DFT results

crystal; symmetry; case; method; remark; result
single Br-for-Al substitution 4.2 Å under the mixed Al–Ru termination of RuAl(110); -; -; BEEF-vdW on rescaled rev-vdW-DF2 geometries; the same calculation in rev-vdW-DF2 missed its lab check on pure metals; Br-for-Al substitutional energy with μ(Br) = E(HBr, gas) − ½E(H₂, gas) and μ(Al) = E(solid Al) per atom 4.72 eV
O adsorbed on clean Al(100), coverage 6.3 nm⁻²; -; 1.27 nm² cell; r2SCAN+rVV10; a rebuilt layer, which a real surface needn't reach; back-bond scission count per cell 18
a-SiO₂ slab with 4.1 surface OH per nm²; -; "reaction O-[C3H9Si]* + Ru(EtCp)(dmpd) → O-Ru(EtCp)* + [C3H9Si]dmpd (Ru(EtCp)(dmpd) = (2,4-dimethylpentadienyl)(ethylcyclopentadienyl)ruthenium) at a full inhibitor layer of (dimethylamino)trimethylsilane (bound by SiMe3(NMe2) + H* → SiC3H9* + C2H7N; 2.8 per nm²), less one molecule per cell,, 1.45 nm² cell"; HSE06-D3(BJ)//r2SCAN+rVV10; "not checked against measurements; one patch of a glass that a learned potential made; the separated products may be too high; the slab has a lower form"; ΔE_r for non-interacting reactants going to non-interacting products 2.97 eV
V_O near the interfaces of a HfO₂/SiO₂ bilayer on Si(001); -; 0.1 Å into the amorphous HfO2 from interface 2, the first interface of SiO2 with HfO2, at a site bonded to 2 Hf + 1 Si; hybrid DFT (HSE06); "one site in one model; a nearby site is lower; a lower state of another sort isn't counted; the defect moves or rebonds away from this site; includes a wider rearrangement of the stack; not converged with the cell's size; a lower structure may be missing; this method missed its lab check"; effective correlation energy U_eff at charge state +1 -2.28 eV
gaseous Ir(MeCp)(chd); -; name: (1,3-cyclohexadiene)(methylcyclopentadienyl)iridium; r2SCAN-D4//ωB97X-D3(BJ); "not checked against measurements; the ion is at best metastable"; "EA_ad (rearranged anion structure) -0.70 eV; VDE of the rearranged anion 1.24 eV"
am-InGaZnO₄; -; "O atom (neighbours Ga at 1.85 Å (which has 4 O), Zn at 1.89 Å (3 O), Zn at 1.98 Å (4 O); 3.93 Å from the defect) at an O vacancy (charge +2; the missing O was bonded to 2 Ga and 1 Zn; nearest metals Zn at 1.8 Å, Ga at 2.2 Å, Ga at 2.3 Å, Zn at 2.9 Å and Zn at 3.4 Å), 1 eV broadening, energy scale calibrated to ZnO's measured peak"; r2SCAN with half a core hole; "not checked against measurements; a learned potential made the glass"; "oxygen K-edge photoabsorption cross section at peak 1 of 2 1.28 Mb; O K-edge XANES peak height (absolute cross section, 2nd of 2 peaks) 0.63 Mb"
m-ZrO₂ (110) slab in vacuum (P21/c, 8 cation layers); -; with 3 HCl taken up on each face per 39 Å² cell; r2SCAN on r2SCAN+rVV10 geometries; not checked against measurements; "surface energy per unit area (mean of both faces, relative to the crystal and free HCl at 0 K) -0.3 J/m2; energy with respect to the bulk monoclinic (P21/c) phase and isolated HCl at 0 K -79.0 meV per cation; [E(slab + n HCl) − E(bare slab) − n E(HCl)]/n -1.407 eV"
SiH4 adsorbed on Si(100)-(2×1), with one H on each dimer atom; -; coverage 0.85 per nm², intact; rev-vdW-DF2//r2SCAN+rVV10; not checked against measurements; ΔE_ads (negative means binding) -0.20 eV
NbSi₂ (niobium disilicide); P6₂22, #180; niobium vacancy (VNb); RPBE; the same calculation in r2SCAN missed its lab check on diffusion in compounds; effective E_f of the defect in stoichiometric material at 300 °C 2.21 eV
wurtzite GaN; P63mc; interstitial Pt, net spin 0 μB at charge +2 and 1 μB at charge +1; DFT (r2SCAN); "other motions may carry the capture; such barriers missed their lab check, and real ones can be far lower"; Marcus barrier for electron capture in charge state +2 0.66 eV
α-aluminium oxide; -; vacancy–chlorine complex (VO–ClO), in its lowest form at each charge; DFT (r2SCAN); "the pair may not be bound; the supercell may bias an open shell's anisotropy; not checked against measurements"; "P_min (q = +2, E_F at VBM), lowest principal value of the elastic dipole tensor P_ij (P > 0 for expansion) 10.8 eV; intermediate principal double-force moment of the defect (elastic dipole, positive = expansive), charge +2, Fermi level at the top of the valence band 20.1 eV; largest eigenvalue of the defect force-dipole tensor at charge +2, with the Fermi level at the valence band edge (positive when the defect expands the lattice) 33.7 eV"
free-standing Hf₀.₅Zr₀.₅O₂ slab (parent phase: tetragonal P42/nmc, orientation: (100), cation layers: 8); -; indexed on a 3.6 × 3.6 × 5.2 Å cell, Hf and Zr in alternate planes, with 4 H2O taken up on each face per 37 Å² cell; one-shot HSE06 on r2SCAN+rVV10 orbitals and geometries; "not checked against measurements; some molecules are loosely bound and turn easily; sensitive to the arrangement of H; the k-mesh can miss a band edge"; "energy from the valence band maximum to the vacuum level (average of both surfaces) 8.08 eV; average electron affinity (EA) of the top and bottom surfaces 1.96 eV; computed E_gap (counting any surface states) 6.1 eV"